First-principles data

* Y₂RhZn (P4/mmm, tetragonal), -1.5% (001) biaxial strain: DFT-PBE lowest Γ-point phonon frequency excluding acoustic modes (imaginary reported as negative) 94.83 cm⁻¹
* RuNi₂Ge₆ (P3̄m1, trigonal): DFT (LDA) lowest Γ-point phonon frequency excluding acoustic modes (imaginary reported as negative) 53.30 cm⁻¹
* In5PAs4 (I-4), -2% biaxial strain in the (001) plane: DFT-PBEsol lowest Γ-point phonon frequency excluding acoustic modes (imaginary reported as negative) 57.97 cm⁻¹
* LiH2OCl (Cmcm), +1.5% biaxial strain in the (100) plane: PET-OMat-S (machine-learned potential) lowest Γ-point phonon frequency excluding acoustic modes (imaginary reported as negative) 60.32 cm⁻¹
* MnBi₂S₄, two-dimensional structure: DFT-PBEsol lowest Γ-point phonon frequency excluding acoustic modes (imaginary reported as negative) 31.77 cm⁻¹
* ZnSiO₃ (R3c, rhombohedral): PET-OMat-S (machine-learned potential) lowest Γ-point phonon frequency excluding acoustic modes (imaginary reported as negative) 105.0 cm⁻¹
* NaCl-type CsI, -1.5% (001) biaxial strain: DFT-PBEsol lowest Γ-point phonon frequency excluding acoustic modes (imaginary reported as negative) 58.97 cm⁻¹
* RbCdBr₃ (Pm3̄m, cubic): DFT (r2SCAN) lowest Γ-point phonon frequency excluding acoustic modes (imaginary reported as negative) 32.30 cm⁻¹
* TiNbRu₂ (Fm3̄m, cubic), external pressure of 10 GPa: DFT-PBE lowest Γ-point phonon frequency excluding acoustic modes (imaginary reported as negative) 189.5 cm⁻¹
* Ti₅C₂N₃ (R3̄m, rhombohedral): PET-MAD-S 1.6 (machine-learned potential) lowest Γ-point phonon frequency excluding acoustic modes (imaginary reported as negative) 137.1 cm⁻¹
* TaP (I41md), +2.25% shear strain between [100] and [001]: DFT-PBEsol lowest Γ-point phonon frequency excluding acoustic modes (imaginary reported as negative) 143.8 cm⁻¹
* Ge₃TiO₈ (P2/m, monoclinic), keeping the Ge₃SiO₈ lattice: DFT-PBEsol lowest Γ-point phonon frequency excluding acoustic modes (imaginary reported as negative) 90.33 cm⁻¹, mean clamped-ion dielectric constant 4.920, mean long-wavelength refractive index 2.218
* trigonal K₂GeF₆, +1.5% axial strain in the [0001] direction: DFT-PBEsol lowest Γ-point phonon frequency excluding acoustic modes (imaginary reported as negative) 72.76 cm⁻¹, mean clamped-ion dielectric constant 2.093, mean long-wavelength refractive index 1.447, extraordinary minus ordinary refractive index -0.014; vs measured: unstrained K2GeF6 (P-3m1): refractive index = 1.381 (at 589 nm, least principal value)
* ZnSnO₃ (R32, rhombohedral): MACE-MPA-0 (machine-learned potential) lowest Γ-point phonon frequency excluding acoustic modes (imaginary reported as negative) 85.38 cm⁻¹
* InGaCdO₄ (R3m, rhombohedral): CHGNet 0.3.0 (machine-learned potential) lowest Γ-point phonon frequency excluding acoustic modes (imaginary reported as negative) 61.63 cm⁻¹
* ordered Ga₀.₅Al₀.₅P (P3m1, trigonal), +1.6% axial strain in the [0001] direction: PET-MAD-S 1.6 (machine-learned potential) lowest Γ-point phonon frequency excluding acoustic modes (imaginary reported as negative) 99.83 cm⁻¹